Calculated properties

Within SCAN, HfO2 (space group P42/nmc) (remark: doubtful: it includes the strain energy of another functional's geometry) is found to have an energy relative to the P21/c phase of 49.86 meV/atom.